DFT results

paraelectric lead bismuth niobate by r²SCAN → minimal coincident interface area (MCIA) with GaN(0001) at 2% tolerance 70 Å², strain ε at the optimal simple lattice match with GaN(0001) 22.3 %